DFT results

Formula & Space group & System & Theory & Remark & Result \\
\hline
CH2CHCHCCCH2 adsorbed on Al/Ir-terminated IrAl(110) & - & - & optB88-vdW//rev-vdW-DF2 & the same calculation in rev-vdW-DF2 missed its lab check & adsorption energy (negative values indicate binding) -3.09 eV; formation energy (reference species: CH$_4$(g), H$_2$(g)) 6.13 eV \\
the reaction cyclo[C(CCO)CCHCHCH]* → cyclo[C(C)CCHCHCH]* + CO* on Rh(211) & - & - & r2SCAN+rVV10//rev-vdW-DF2 & the same calculation in rev-vdW-DF2 missed its lab check; the slab's lower magnetic state isn't used & E$_{TS}$ − E$_{IS}$, with the adsorbed reactant as initial state 0.37 eV \\
the gas-phase dissociative ionization e⁻ + La(SiH3)3 → La(SiH3)2⁺ (rearranged) + SiH3 + 2 e⁻ & - & - & r2SCAN-D4//ωB97X-D3(BJ) & not checked against measurements & thermodynamic threshold (T = 0 K) 7.46 eV \\
α-quartz SiO2 & P3221 & interstitial F, charge 0, C1 symmetry, atom: the defect's F, with 1 Si as neighbours & r²SCAN & - & single-atom spring constant k$_{max}$ along the stiffest direction with all other atoms clamped 28.2 eV/Å²; second-largest eigenvalue of the single-atom Hessian (all other atoms frozen) 5.89 eV/Å²; smallest eigenvalue of the on-site force-constant matrix with all other atoms held fixed 5.50 eV/Å² \\